Calculated properties

crystal & system & functional & remark & result \\
\hline
gas-phase reaction ZrCl3(Me-amd) → ZrCl3 + Me-amd & Me-amd: N,N'-dimethylacetamidinato & PBE0-D3(BJ) & not checked against measurements & bond dissociation enthalpy at 298 K 446.6 kJ/mol; reaction entropy at 298 K and 1 bar 170 J/(mol K) \\
lone aluminum atom on a free-standing one-layer 1H-MoS2 membrane with one missing S atom in the top face & at the transition state for passing through & r²SCAN+rVV10 & - & deformation energy of the sheet 6.83 eV \\
AlN & Ge_N defect, charge 0, spin 1/2, about C1 symmetry, nucleus: Al with 3 N at 1.85 to 1.88 Å and 1 Ge at 2.28 Å, 2.28 Å from the atom with the most spin & DD-PBE0 on HSE06 geometries & the isotropic part lacks core polarization & isotropic ²⁷Al hyperfine coupling a 106 MHz; axial ²⁷Al hyperfine coupling b (A∥ = a + 2b) 18.1 MHz \\
hydroxylated (-111) surface of monoclinic ZrO2, with 4.5 bridging OH groups per nm² & reaction O-H* + Ru(EtCp)2 → O-Ru(EtCp)* + EtCpH (Ru(EtCp)2 = bis(ethylcyclopentadienyl)ruthenium) at a full inhibitor layer of ethanol (bound by EtOH + OH* → C2H5O* + H2O; 4.5 per nm²), less one molecule per cell,, 1.33 nm² cell & HSE06-D3(BJ)//r²SCAN+rVV10 & not checked against measurements & transition-state energy (relative to the separated reactants) 1.48 eV; activation barrier (from the adsorbed state) 2.49 eV; shift of the transition-state energy by the inhibitor (inhibited less uninhibited surface, each at its best site) 0.70 eV; reaction energy (from the separated reactants to the adsorbed products) 0.95 eV; reaction energy (from the separated reactants to the separated products) 1.95 eV \\